First-principles data

## freestanding Hf0.5Zr0.5O2 membrane with (001) faces and 8 cation layers, derived from the polar oIII polymorph (Pca2_1), c as the polar axis, Hf layers alternating with Zr layers, 26 Å² surface cell with 2 H2O added to each side and 1 H⁺ removed from the positive side and placed on the negative side
r2SCAN on r2SCAN+rVV10 geometries results
remark: not checked against measurements; rough, as the bare film leaves this phase
H2O uptake energy per cell with respect to the clean slab (negative values favor uptake): -5.590 eV

## freestanding ZrO2 membrane with (101) faces and 8 cation layers, derived from the polar oIII polymorph (Pca2_1), P ∥ c, NH2⁻(ads) on the P+ face and H⁺(ads) on the P− face, 1 of each per 37 Å² cell
LDA on r2SCAN+rVV10 geometries results
remark: not checked against measurements; the bare film is only metastable
energy of reaction of the pristine film with NH3, per charge pair formed on its faces (negative if exothermic): -2.667 eV

## freestanding HfO2 membrane with (101) faces and 8 cation layers, derived from the polar oIII polymorph (Pca2_1), bulk P along [001], NH3 surface density of 3 per 36 Å² on each of the two faces
PBEsol on r2SCAN+rVV10 geometries results
remark: not checked against measurements; includes the effect of the field from its faces' net charge; the bare film is only metastable; it may have no barrier to the lower form; only metastable
total-energy change on adsorption per NH3 added to the pristine slab (negative if stabilizing): -1.041 eV